Calculated properties

| formula | symmetry | system | functional | remark | result |
|---|---|---|---|---|---|
| niobium disilicide (NbSi2) | P6222 | C at a vacancy trap on the Nb sublattice, C with 4 Si neighbors, incl. vacancy formation, μ_C from diamond, μ_Nb from pure Nb | PBEsol on rescaled r2SCAN geometries | not checked against measurements | solution energy (without zero-point energy) 5.76 eV |
| cubic gallium(III) phosphide | - | P-on-Ga antisite, defect charge +1, local symmetry Td | DFT-r2SCAN | the cell may be too small | mean distance from P to 4 P neighbours (for the defect's P, 64-site cell, one k-point) 2.323 Å; net spin moment 1 μB |
| baddeleyite-type hafnium dioxide | - | Be replacing Hf, charge -1, spin 1/2, about C1 symmetry, nucleus: O with 3 Hf at 2.11 to 2.24 Å and 1 O at 2.19 Å, with the most spin | DFT-HSE06 | this charge is never the stable one | principal ¹⁷O hyperfine value (smallest in size) 65.4 MHz; principal ¹⁷O hyperfine value (middle in size) 65.7 MHz; principal ¹⁷O hyperfine value (largest in size) -247 MHz; core-polarization part of the isotropic ¹⁷O hyperfine coupling 89.5 MHz |
| sapphire (aluminium oxide) | - | Pd replacing Al, charge 0, spin 1/2, about C1 symmetry, nucleus: Al with 6 O at 1.85 to 1.98 Å, 2.81 Å from the atom with the most spin | r2SCAN on HSE06 geometries | - | quadrupole coupling eQVzz/h of ²⁷Al 1.48 MHz; net spin on the atom (in its Voronoi cell) -0.002 electrons |
| low quartz SiO2(10-10) with 7.6 vicinal silanols per square nanometre | - | etch step (*O)SiF3 + H2O(g) → *OH + SiF3(OH)(g) (H2O breaking the last Si-O back bond; once the site has reacted with 2 HF), 1.31 nm² surface cell | transition-state theory on HSE06-D3(BJ)//r2SCAN+rVV10 with a ωB97M-V cluster correction | r2SCAN+rVV10 missed its lab check on barriers | log10 of the rate of crossing the barrier in s⁻¹ (from the gas at 1 Torr, per free site, 25 °C) -9.8; log10 of the rate of crossing the barrier in s⁻¹ (from the gas at 1 Torr, per free site, 250 °C) -5.1; log10 of the rate of crossing the barrier in s⁻¹ (from the gas at 1 Torr, per free site, 600 °C) -2.5; log10 of the rate constant of crossing the barrier in s⁻¹ (from the adsorbed state, 25 °C) -9.2; log10 of the rate constant of crossing the barrier in s⁻¹ (from the adsorbed state, 250 °C) -0.2; log10 of the rate constant of crossing the barrier in s⁻¹ (from the adsorbed state, 600 °C) 4.5 |
| AlH(CH3) adsorbed on the Al/Sc-terminated (111) surface of Al3Sc at an acetylacetonate precoverage of 2.5 nm⁻² | - | 2.03 nm² cell, acac: acetylacetonate | RPBE//rev-vdW-DF2 | the same calculation in rev-vdW-DF2 missed its lab check on clean surfaces | formation energy (against Al(s) and CH4(g)) 0.04 eV |
| beta-gallia | C2/m | Cd replacing Ga, Ga site, CN = 6 (O), d_avg = 2.00 Å, M = 1 μB (q = 0), 0 μB (q = -1) | DD-r2SCAN | the host also self-traps holes; such values missed their lab check | emission width at 0 K (hole capture at charge -1) 0.42 eV |
| hydroxylated (0001) slab of hexagonal La2O3 bearing 10.0 OH per square nanometer of surface | - | reaction O-H* + Si2Cl6 → O-Si(SiCl3)Cl2* + HCl (first ligand exchange; SiCl3 = trichlorosilyl), 1.20 nm² surface cell | r2SCAN+rVV10 | the saddle covers only part of the step; the saddle may be that of another motion | zero-point correction to the activation barrier (from an intermediate) -0.01 eV; zero-point correction to the transition-state energy (relative to the separated reactants) 0.06 eV |